DFT results

## 4H-SiC, interstitial H atom, 4H host, 1×10²⁰ defects per cm³ in charge state +1, single-mode RTA at 300 K, scattering by free electrons and holes omitted
r2SCAN + T-matrix and Boltzmann transport results
remark: this method missed its lab check on dopants that give free carriers; the defect's scattering is probably a little low; rough, as an atom is too loosely held to be harmonic
phonon frequency (below which 50% of the heat is carried): 3.4 THz
phonon mean free path (below which 50% of the heat is carried): 650 nm

## substitutional N at the O site in low-density amorphous InGaZnO4 (ρ = 4.75 g/cm³), where the host O had bonds of 1.83 Å to Ga, 2.00 Å to Zn and 2.06 Å to In
HSE06 results
remark: a learned potential made the glass; not checked against measurements, and a related check on crystals missed; a single hole may be bound too weakly; one site in one model
transition level below conduction band (+1/0): 1.41 eV
transition level below conduction band (0/-1): 0.52 eV
transition level above valence band (+1/0): 1.28 eV
transition level above valence band (0/-1): 2.17 eV

## SiH2CH3(a) → CH3(a) + SiH2(a) on the ruthenium (0001) surface
rev-vdW-DF2 results
remark: not checked against measurements; a bond is so stretched that an adsorbate may be little more than its pieces
reaction energy (each species adsorbed separately): 0.38 eV

## amorphous Al2O3 film surface with an areal OH density of 7.2/nm², reaction O-H* + MoCp2H2 → O-MoH2(C5H5)* + CpH (MoCp2H2 = bis(cyclopentadienyl)dihydridomolybdenum) at a full inhibitor layer of acetic acid (bound by AcOH + OH* → C2H3O2* + H2O; 5.4 per nm²), less one molecule per cell,, supercell area of 1.11 nm²
r2SCAN+rVV10 results
remark: not checked against measurements; a higher saddle may lie on the way; an unconfirmed saddle; one patch of a glass that a learned potential made; the reference layer relaxed to a lower form; the slab has a lower form
transition-state energy (relative to the separated reactants): 3.17 eV
activation barrier (from the adsorbed state): 3.96 eV
shift of the transition-state energy by the inhibitor (inhibited less uninhibited surface, each at its best site): 2.56 eV

## Pca2₁ ZrO2 with 6.25% Sc on cation sites, compensated by vacancies on 1.56% of O sites, (001) layer strained biaxially by +2%, random alloy modelled by a single Zr30Sc2O63 SQS, no domain walls, long axis as 1 and polarization direction as 3, fluorite taken as the nonpolar reference
PBEsol results
remark: not checked against measurements
piezoelectric constant e33: -1.99 C/m²
piezoelectric constant e31: -2.59 C/m²
piezoelectric constant e32: -1.94 C/m²
piezoelectric constant e15: -0.51 C/m²
piezoelectric constant e24: 0.58 C/m²

## reaction MoH(Cp)* → Mo(Cp)* + H* on Mo(111)
r2SCAN+rVV10//rev-vdW-DF2 results
remark: the same calculation in rev-vdW-DF2 missed its lab check
activation barrier from the adsorbed reactant: 0.15 eV

## (2×1)-reconstructed Si(100) surface with each dimer atom capped by a single F, etch step (*Si)2(*SiF)SiF + H2O(g) → (*Si)2SiF(OH) + *SiHF (H2O breaking the Si-Si dimer bond), in-plane cell area of 1.18 nm²
r2SCAN+rVV10 results
zero-point correction to the activation barrier (from the adsorbed state): -0.03 eV
zero-point correction to the transition-state energy (relative to the separated reactants): 0.04 eV
zero-point correction to the adsorption energy before reaction: 0.06 eV
zero-point correction to the reaction energy (from the separated reactants to the product): 0.02 eV

## hydroxylated bixbyite In2O3(111), with 3.4 bridging OH per nm², band of the bend of OH bonded to three In (the lower in wavenumber of 2 such; 3 modes per cell) at the reacting site before the step O-H* + HfCl4 → O-HfCl3* + HCl, 1.8 nm² cell
r2SCAN+rVV10 results
remark: such values missed their lab check in r2SCAN+rVV10
harmonic wavenumber of the band's lowest mode: 573 cm-1
harmonic wavenumber of the band's highest mode: 579 cm-1

## gold interstitial in amorphous Cu50Ta50, relaxed from the largest voids, site-averaged
r2SCAN results
remark: this method missed its lab check; a learned potential made the glass; single hops understate the barrier to diffusion
barrier of the easiest single hop: 1.38 eV

## isolated Ru adatom on Cu(100) covered with 0.25 ML of I
PBEsol results
remark: not checked against measurements; the added element's arrangement is assumed
hopping diffusion barrier in the easiest direction: 0.925 eV

## single gas-phase pair of neutral Mn and Mo atoms, ΔE = E_pair − ΣE_atom, lowest electronic state identified
scalar-relativistic MP2 results
remark: not checked against measurements; less sure, as one determinant describes the pair poorly; far from CCSD(T), as second order isn't enough
interaction energy (1.6 Å apart): -4.285 eV

## ordered Ga0.125Al0.875N (Cm, no. 8), C dopant on an Al site, atomically ordered alloy, substitution at the 4b Wyckoff site, 4 neighbouring N atoms, average site–N distance 1.89 Å
DD-RSH-CAM results
distance from the C atom to its nearest neighbour, N (charge +1): 1.56 Å
displacement of the C atom from the lattice site (charge +1): 0.02 Å
distance from the C atom to its nearest neighbour, N (charge 0): 1.48 Å
displacement of the C atom from the lattice site (charge 0): 0.61 Å
distance from the C atom to its nearest neighbour, N (charge -1): 1.56 Å
displacement of the C atom from the lattice site (charge -1): 0.98 Å

## H2O2 on dried a-SiO2, free OH density 1.4 × 10¹⁴ cm⁻², with strained, exposed Si, undissociated, 0.69 molecules/nm²
rev-vdW-DF2//r2SCAN+rVV10 results
remark: the same calculation in r2SCAN+rVV10 missed its lab check; one small patch, and a learned potential made the glass; the surface is metastable, as it has a lower form
adsorption energy (negative if bound): -0.98 eV

## KB6 (Pm-3m), r2SCAN structure
PBEsol + Boltzmann transport with a constant relaxation time results
remark: the same calculation in r2SCAN missed its lab check on Hall coefficients for a constant mean free path
ordinary weak-field Hall coefficient at 295 K (negative if electron-like): 3.08 ×10⁻¹⁰ m³/C

## antipolar orthorhombic (Pbca) Hf0.5Zr0.5O2 with Ge on 6.25% of the cation sites, stress-free, one quasi-random Hf15Zr15Ge2O64 cell
r2SCAN+rVV10 results
mean Bader charge of Ge: 2.49 e
mean Bader charge of Hf: 2.73 e
mean Bader charge of Zr: 2.69 e
mean Bader charge of O: -1.35 e

## the reaction Al(N(CH3)2)(C2H5)* → Al(N(CH3)2)* + C2H5* on Al-terminated Al3Ti(110)
optB88-vdW//rev-vdW-DF2 results
remark: this method puts whole depositions too far uphill
reaction energy (each species adsorbed separately): 0.93 eV